{"formula": "Sr2PdIn3", "sg": "Cm", "xc": "r2SCAN meta-GGA", "enthalpy of formation [eV/atom]": -0.65}
{"formula": "BeCu4Er", "sg": "R3m", "case": "(10-14) face", "xc": "r2SCAN meta-GGA", "γ_surf [J/m^2]": 1.79}